Simulation summary

crystal & symmetry & method & remark & largest atom-resolved magnetic moment [Bohr magnetons] & saturation magnetic polarisation J$_{s}$ [T] & lowest energy among non-FM spin configurations, referenced to FM [meV per magnetic atom] \\
\hline
Cu$_{3}$SmBa$_{2}$O$_{6}$ & P4/mmm, No. 123 & r2SCAN & 4f moments left out & 0.49 & 0.00 & -59 \\